Calculated properties

SrMgZn2Ge2 [P-3m1], -1.6% biaxial strain in the (0001) plane; SOGGA; volume per atom 19.6 Å³/atom
K4H3F [I4/mmm], at 6 GPa; r2SCAN+D3(BJ); volume per atom 16.9 Å³/atom
ordered SrSe0.25Te0.75 [Cmmm]; rev-vdW-DF2 (remark: doubtful: it includes the strain energy of another functional's geometry); formation energy from the elements -1.86 eV/atom
BeZn3Te4 (beryllium zinc telluride) [P-43m]; PET-OMAD-S+D3(BJ) (machine-learned potential); formation energy from the elements -0.30 eV/atom
K4Pt2Se3S [C2]; DFT (PBEsol); vt (polycrystal) 1.797 km s⁻¹; Debye temperature from elastic constants 202.0 K
Sr4As2ClBr [P2/m]; vdW-DF3-opt1; calculated bandgap energy 1.21 eV
Sr2ZrPbO6 (strontium zirconium lead oxide) [Pm]; DFT (PBEsol); calculated bandgap energy 1.74 eV
La6IrO12 (lanthanum iridium oxide) [R-3]; r2SCAN0; calculated bandgap energy 3.20 eV
TaV2SiC4 [P3m1], ε_biax = -2% in the (10-10) plane; hybrid DFT (HSE06); volume per atom 11.3 Å³/atom
V2SiO5 [I4_1/amd], under uniaxial strain of -1.5% in the [001] direction; DFT (PBEsol); average DOS within approximately ±0.4 eV of the Fermi level 0.599 states/eV per atom; spin polarization near EF 78.13 %; maximum local spin moment 1.423 Bohr magnetons; ΔE vs. the undeformed cell 1.325 meV/atom; uniaxial stress (tension positive) -2.525 GPa
Cd3Hg3Se2Te4 [C222]; DFT (r2SCAN); average distance between Cd and its 4 nearest neighbours 2.779 Å
monoclinic Cu2SiS3, shear strain of +5.4% between the [010] and [100] directions; MACE-MPA-0 (machine-learned potential); ΔE vs. the undeformed cell 5.960 meV/atom; shear stress 1.974 GPa